Computed values

Within r²SCAN+U and HSE06, SrNi(SeO4)2 (R-3) is found to have a strongest infrared line of 850 cm-1, a strongest infrared line's intensity of 1927 km/mol, a total infrared intensity of 4958 km/mol and a highest polar longitudinal frequency of 914 cm-1.

SrAl2O(BO3)2 (R-3c) was studied in DFT-r2SCAN, where its strongest infrared line equals 1277 cm-1, its strongest infrared line's intensity equals 5079 km/mol, its total infrared intensity equals 9075 km/mol and its highest polar longitudinal frequency equals 1406 cm-1.

ZrO(SeO4) (C2/c) was studied in DFT-r2SCAN, where its strongest infrared line equals 397 cm-1, its strongest infrared line's intensity equals 2560 km/mol, its total infrared intensity equals 7935 km/mol and its highest polar longitudinal frequency equals 1004 cm-1.

Sr2CdUO6 (P21/c, #14) was studied in DFT-r2SCAN, where its strongest infrared line equals 514 cm-1, its strongest infrared line's intensity equals 1510 km/mol, its total infrared intensity equals 7644 km/mol and its highest polar longitudinal frequency equals 662 cm-1.

SrWN3 (P1, #1) was studied in DFT-r2SCAN, where its strongest infrared line equals 723 cm-1, its strongest infrared line's intensity equals 1525 km/mol, its total infrared intensity equals 6705 km/mol and its highest polar longitudinal frequency equals 982 cm-1.

Within r²SCAN+U and HSE06, NiInGaO4 (Imma, #74) is found to have a strongest infrared line of 395 cm-1, a strongest infrared line's intensity of 966 km/mol, a total infrared intensity of 4163 km/mol and a highest polar longitudinal frequency of 691 cm-1.

CoSeO3·H2O (P21/c, #14) was studied in r²SCAN+U+rVV10 and HSE06, where its strongest infrared line equals 3412 cm-1, its strongest infrared line's intensity equals 1228 km/mol, its total infrared intensity equals 5339 km/mol and its highest polar longitudinal frequency equals 3599 cm-1.

Within r²SCAN+rVV10 and r²SCAN, Ba3Se2S (P-3m1, #164) is found to have a strongest infrared line of 113 cm-1, a strongest infrared line's intensity of 547 km/mol, a total infrared intensity of 1515 km/mol and a highest polar longitudinal frequency of 235 cm-1.

Within DFT-r2SCAN, La2Mo3O12 (C2/c, #15) is found to have a strongest infrared line of 810 cm-1, a strongest infrared line's intensity of 2653 km/mol, a total infrared intensity of 15302 km/mol and a highest polar longitudinal frequency of 952 cm-1.

Within DFT-r2SCAN, CaTi2F10 (C2, #5) is found to have a strongest infrared line of 596 cm-1, a strongest infrared line's intensity of 1187 km/mol, a total infrared intensity of 5953 km/mol and a highest polar longitudinal frequency of 797 cm-1.

LaCuO3 (Pbcm, #57) was studied in DFT-r2SCAN, where its strongest infrared line equals 577 cm-1, its strongest infrared line's intensity equals 991 km/mol, its total infrared intensity equals 2958 km/mol and its highest polar longitudinal frequency equals 680 cm-1.

Within DFT-r2SCAN, Pb3Zn3(TeO6)(PO4)2 (P321, #150) is found to have a strongest infrared line of 1049 cm-1, a strongest infrared line's intensity of 2240 km/mol, a total infrared intensity of 15210 km/mol and a highest polar longitudinal frequency of 1101 cm-1.

KMo2O2Cl7 (C2/c, #15) was studied in r²SCAN+U+rVV10 and HSE06, where its strongest infrared line equals 1030 cm-1, its strongest infrared line's intensity equals 625 km/mol, its total infrared intensity equals 2202 km/mol and its highest polar longitudinal frequency equals 1048 cm-1.

Cs6Cr2O7 (P21/c, #14) was studied in r²SCAN+U and HSE06, where its strongest infrared line equals 662 cm-1, its strongest infrared line's intensity equals 1953 km/mol, its total infrared intensity equals 8485 km/mol and its highest polar longitudinal frequency equals 795 cm-1.

Within r²SCAN+rVV10 and r²SCAN, orthorhombic perovskite CsCaI3 is found to have a strongest infrared line of 169 cm-1, a strongest infrared line's intensity of 178 km/mol, a total infrared intensity of 615 km/mol and a highest polar longitudinal frequency of 204 cm-1.

Ca2In2O5 (Ima2, #46) was studied in DFT-r2SCAN, where its strongest infrared line equals 286 cm-1, its strongest infrared line's intensity equals 1154 km/mol, its total infrared intensity equals 5819 km/mol and its highest polar longitudinal frequency equals 670 cm-1.